We ran PBEsol on HSE06 geometries on a Tc-for-Zn substitution in B4 ZnO (charge +3, spin 1, about C3v symmetry, nucleus: Zn with 4 O at 1.95 to 2.09 Å, 3.45 Å from the atom with the most spin, mean of 3 alike) and found that its zinc-67 nuclear quadrupole coupling constant (NQCC) is 16.6 MHz and its spin density integrated over the atom's Voronoi cell is 0.011 electrons.

We ran HSE06 hybrid DFT on a defect pair of a Mg-for-Hf substitution and a C-for-O substitution in o-HfO2 [Pca21, no. 29] (charge +1, spin 1/2, on the O site with 3 Hf at a mean 2.10 Å, about C1 symmetry, nucleus: O with 4 Hf at 2.09 to 2.29 Å, 2.59 Å from the atom with the most spin) (remark: the electron may be partly the host's own) and found that its ¹⁷O isotropic hyperfine coupling constant is -9.40 MHz, its ¹⁷O anisotropic HFCC A_aniso (A∥ = A_iso + 2A_aniso) is -3.34 MHz, its ¹⁷O quadrupolar coupling constant CQ is -1.27 MHz, its asymmetry parameter of the electric-field-gradient (EFG) tensor is 0.43, its spin density integrated over the atom's Voronoi cell is 0.025 electrons and its s-projected spin magnetization within the atom's PAW sphere is 0.001 electrons.

We ran ωB97M-V/SMD//B3LYP-D4 on the aqueous oxidation of the Ge-Si bond of Ge(GeH3)(SiH3)(OH)-SiH3 (a cluster model of SiGe) by peracetic acid (3 further explicit waters, etchant at 1 mol/L, multistep oxidation) (remark: this method missed its lab check; the vibrations don't confirm a saddle; ωB97M-V's barriers for Ge and SiGe are far above those from measured etch rates) and found that its gas-phase electronic contribution to ΔG‡ at 25 °C is 7.9 kJ mol⁻¹, its continuum solvation contribution to ΔG‡ at 25 °C is 1.8 kJ mol⁻¹, its ΔZPVE term in ΔG‡ (25 °C) is 5.6 kJ mol⁻¹ and its thermal contribution to the activation enthalpy (excluding zero-point energy) at 25 °C is -2.6 kJ mol⁻¹.

When single hydrogen atom at an oxygen vacancy site in amorphous In-Ga-Sn oxide, cation ratio In:Ga:Sn = 4:1:1 (site average) is calculated with HSE06 + transition-state theory with r²SCAN prefactors (remark: a learned potential made the glass; not checked against measurements; in r2SCAN it would probably ionise first at some sites), the log10(rate/s⁻¹) at T = 100 °C, hydroxyl formation from H bound to metal, lowest-barrier hop, defect charge +1 is 0.1, the log10(rate/s⁻¹) at T = 250 °C, hydroxyl formation from H bound to metal, lowest-barrier hop, defect charge +1 is 3.8 and the log10(rate/s⁻¹) at T = 400 °C, hydroxyl formation from H bound to metal, lowest-barrier hop, defect charge +1 is 5.9.

When an isolated [2-1-10] wire in vacuum, 1.16 nm in diameter, of Cu2Al3 [P-3m1, no. 164] (30 atoms per unit cell, composition Al18Cu12) is calculated with RPBE on rescaled r²SCAN geometries (remark: not checked against measurements), the energy per atom relative to the bulk crystal at 0 K is 0.398 eV per atom and the (E − E_bulk)/A at 0 K (A the nominal surface area) is 1.23 J/m².

When a metal with a share of the trapped electrons at an O vacancy (charge 0) in amorphous Ga-Zn-O with Ga:Zn = 1:5 is calculated with r²SCAN ΔSCF (remark: not checked against measurements; a learned potential made the glass; some sites include a lasting rearrangement of the glass), the Zn 2p XPS binding-energy shift from the element's average in the defect-free film (mean over 34 Zn-occupied sites) is 0.10 eV, the lowest Zn 2p binding energy shift among 34 Zn sites with respect to the Zn average in the defect-free film is -0.63 eV, the Zn 2p chemical shift with respect to the average Zn 2p binding energy in the defect-free film, highest of 34 sites where that atom is zinc is 0.74 eV, the dispersion (1 s.d.) of zinc 2p core-level shifts among the 34 such sites occupied by zinc is 0.39 eV, the mean Zn 2p core-level binding-energy shift over the 6 sites bonded to 2 O (relative to the Zn mean in the defect-free film) is 0.57 eV and the mean Zn 2p core-level binding-energy shift over the 28 sites bonded to 3 O (relative to the Zn mean in the defect-free film) is 0.00 eV.

When F on O's site next to Ti on Zr's site in monoclinic ZrO2 [P21/c] (charge 0, spin 1/2, on the O site with 3 Zr at a mean 2.09 Å, about C1 symmetry, nucleus: Zr with 7 O at 2.07 to 2.26 Å, 3.41 Å from the atom with the most spin) is calculated with PBEsol on HSE06 geometries (remark: hardly checked against measurements for such a metal; the isotropic part is numerically unsure by about 3 MHz; the isotropic part lacks core polarization), the ⁹¹Zr isotropic hyperfine coupling constant is -3.85 MHz.

We ran r2SCAN meta-GGA on a defect pair of a Mg-for-B substitution and a Mg-for-B substitution in h-BN (at the measured lattice, charge -2, atom: Mg with 4 N at 1.92 to 2.15 Å, part of the defect) and found that its net Bader charge on Mg in the ground state is 1.61 e.

When C on Si's site with added H near the interface of nitrided SiO2 on the polar faces of 4H-SiC (5.8 Å into the 4H-SiC from interface 1, the Si face, (0001), of 4H-SiC against nitrided SiO2) is calculated with HISS (remark: one site in one model; shallow levels aren't counted), the equilibrium defect charge at EF − EV = 0, referenced to the 4H-SiC valence band is 1 e and the lowest-formation-energy charge state at the 4H-SiC conduction band minimum is -1 e.

We ran PBE0-D3(BJ) on r²SCAN+rVV10 geometries on one Kr atom in amorphous MgSiO3 (at one cell's bottleneck, in a ring of 4 Mg, 3 Si and 7 O atoms, centred 1.56 Å from the nearest atom of the undisturbed glass, closest contact Kr to O 2.58 Å) (remark: not checked against measurements; a learned potential made the glass; bonds of the glass change; a lower path may be missing) and found that its permeation energy barrier ΔE_perm (top of the easiest pathway through the glass, with the free gas as zero) is 3.88 eV and its diffusion barrier (highest point on the lowest-barrier path through the glass, relative to the lowest-energy site) is 3.20 eV.

We ran r2SCAN meta-GGA on CdSe [P63mc, no. 186] (wurtzite phase, under uniaxial tensile stress in the [2-1-10] direction) and found that its tensile modulus at low strain is 43 GPa.

We ran r²SCAN on r²SCAN+rVV10 geometries on an N atom (in C8H21N2Si; bonded to H, C and Si) of reacted SiH2(NHtBu)2 (split into C8H21N2Si (on O) and H (on Mo)) on Mo(110)-(2×1)-O (θ = 1/2, 3-fold hollow sites) (adsorbed at an areal density of 0.55/nm²) (remark: other products may be lower) and found that its N Bader charge (ground state) is -1.62 e, its Q_Bader of N (final state, incl. core-hole charge) is -1.38 e and its Bader electron gain ΔN of the adsorbate in response to core ionization (overestimates the transferred charge) is 0.25.

We ran r2SCAN meta-GGA on cleavage on the (111) plane of InP [F-43m] (cut between atomic planes 2.56 Å apart, with In outermost on one side and P on the other) (remark: on a k-mesh that may miss the band edges) and found that its calculated band-gap energy at an unrelaxed cleavage opening of 1.4 Å is 0.00 eV, its calculated band-gap energy at an unrelaxed cleavage opening of 1.9 Å is 0.00 eV, its calculated band-gap energy at an unrelaxed cleavage opening of 2.6 Å is 0.00 eV and its calculated band-gap energy at an unrelaxed cleavage opening of 3.6 Å is 0.00 eV.

When Cl at a substitutional site in diamond cubic Si [Fd-3m, no. 227] (charge 0, spin 1/2, about C1 symmetry, nucleus: Si with 3 Si at 2.31 Å, 4.35 Å from the atom with the most spin) is calculated with HSE06 hybrid DFT (remark: may be spin-contaminated; rough, as it's sensitive to the k-mesh; the isotropic part lacks core polarization), the isotropic hyperfine constant a(²⁹Si) is 111 MHz and the b(²⁹Si) (A∥ = a + 2b) is 44.6 MHz.

When Si3H8 on the CH3O-modified NbSi2(10-12) slab (silicon termination, initial CH3O surface density 7.8 per nm²) (lateral cell area: 1.53 nm²) is calculated with rev-vdW-DF2 (remark: the surface itself rearranges; an adsorbed state may be short-lived; it may split as it lands), the longest Si-H bond length in the adsorbate is 1.50 Å and the adsorbate Si–Si bond length is 2.35 Å.

When a Br-for-O substitution in rhombohedral YOF [R-3m, no. 166] is calculated with HSE06 hybrid DFT (remark: the carriers may be the host's own; a further charge may be stable; this method missed its lab check), the upper limit of the stable charge-state range is 1 e.

We ran optB88-vdW on rev-vdW-DF2 geometries on an ordered monolayer of the alkyne C10H18 (R-C≡CH → RCC* + ½ H2, R = octyl) on (111) face of bare nickel (3.85 molecules/nm², 1 per cell) (remark: not checked against measurements; uncertain by about 0.2 μB) and found that its coating-induced spin moment change of the ferromagnetic slab is -1.3 μB per molecule.

When gaseous V(O)Me3 (name: trimethyloxovanadium) is calculated with G0W0@ωB97X-D3(BJ)//ωB97X-D3(BJ) (remark: not checked against measurements), the binding energy of occupied level 7 counted down from the HOMO, degenerate levels counted once is 21.9 eV and the binding energy of occupied level 8 counted down from the HOMO, degenerate levels counted once is 27.6 eV.

We ran rev-vdW-DF2 on the band of the C-H stretch of CH bonded to two C and Co (5 modes per cell) at the reacting site after the step CoCp(CO)2 → Co(C5H5)(CO)* + CO* on clean (0001) surface of ruthenium (A_cell = 1.0 nm²) (remark: not checked against measurements; the product may have lower forms) and found that its infrared intensity per cell for polarization perpendicular to the surface is 0.5 km/mol.

When the reaction O-H* + Si2Cl6 → O-SiCl3* + SiHCl3 (first ligand exchange; SiCl3 = trichlorosilyl) on amorphous SiO2 with 4.1 OH per nm² (1.45 nm² cell) is calculated with transition-state theory on HSE06-D3(BJ)//r²SCAN+rVV10 with a CCSD(T) cluster correction (remark: r2SCAN+rVV10 missed its lab check on barriers; a lower path may exist; one patch of a glass that a learned potential made), the decadic logarithm of the rate of passage over the barrier (s⁻¹ per empty site) starting from gas at 1 Torr and 100 °C is -12.8, the decadic logarithm of the rate of passage over the barrier (s⁻¹ per empty site) starting from gas at 1 Torr and 200 °C is -10.2, the decadic logarithm of the rate of passage over the barrier (s⁻¹ per empty site) starting from gas at 1 Torr and 300 °C is -8.5, the decadic logarithm of the rate of passage over the barrier (s⁻¹ per empty site) starting from gas at 1 Torr and 400 °C is -7.2, the base-10 log of the elementary-step rate constant, in s⁻¹, from the adsorbed initial state at 100 °C is -11.7 and the base-10 log of the elementary-step rate constant, in s⁻¹, from the adsorbed initial state at 200 °C is -6.8.

When an O atom (neighbours Ga at 1.88 Å (which has 3 O), Zn at 1.95 Å (4 O), Zn at 2.01 Å (4 O), Zn at 2.17 Å (4 O); 3.53 Å from the defect) at an O vacancy holding one H (charge 0; as H on metal; the missing O was bonded to 2 Ga and 1 Zn; nearest metals Zn at 1.6 Å, Ga at 1.9 Å, Ga at 2.1 Å, Zn at 3.1 Å and Zn at 3.5 Å) in amorphous Ga-Zn oxide (Ga:Zn = 1:2) is calculated with HSE06 on r²SCAN geometries (remark: a learned potential made the glass; this form is never the stable one in HSE06), the s-projected atomic spin population (PAW sphere) is 0.007 electrons and the p-orbital spin population in the atom's PAW sphere is 0.074 electrons.

When a Re-for-Mg substitution in ordered Mg0.25Zn0.75Se [P-43m, no. 215] (ordered alloy) is calculated with r2SCAN meta-GGA, the QTAIM charge of the Re atom with the defect in the +3 charge state is 1.06 e, the QTAIM charge of the Re atom with the defect in the +2 charge state is 0.96 e, the QTAIM charge of the Re atom with the defect in the +1 charge state is 0.82 e and the QTAIM charge of the Re atom with the defect in the 0 charge state is 0.74 e.

We ran PBEsol on HSE06 geometries on a defect pair of the Si vacancy and a P-for-Si substitution in ZrSiO4 [I41/amd, no. 141] (charge 0, spin 1/2, about Cs symmetry, nucleus: Zr with 8 O at 2.11 to 2.27 Å, 4.83 Å from the atom with the most spin) (remark: the isotropic part is numerically unsure by about 3 MHz; the isotropic part lacks core polarization) and found that its ⁹¹Zr isotropic hyperfine coupling constant is 0.37 MHz.

When a rutile TiO2 supercell (16 formula units) with 1 Sc substituting for Ti and 1 Cl for O (lowest-energy configuration in the search, zero-stress geometry, symmetry Cm) is calculated with r²SCAN+rVV10 (remark: not checked against measurements; the rutile cell can't hold a distortion that may lower it), the CN_eff(Sc) is 5.9, the largest Sc displacement magnitude u_max from ideal positions is 0.11 Å, the largest O displacement magnitude u_max from ideal positions is 0.18 Å and the largest Cl displacement magnitude u_max from ideal positions is 0.08 Å.